First-principles data

TiCuAl2 [R3m]
functional: GGA-PBEsol
remark: without LO-TO splitting
top zone-centre optical mode: 331 cm-1

rhombohedral ZnSiN₂ [R3m]
functional: GW (G0W0 from r2SCAN)
calculated minimum direct band gap: 2.246 eV

trigonal Sn₂ZrS₅Se [P3m1]
functional: rVV10
volume per atom: 23.9 A^3/atom

trigonal PbSnSi [P3m1]
functional: optB88-vdW
calculated band gap: 0.00 eV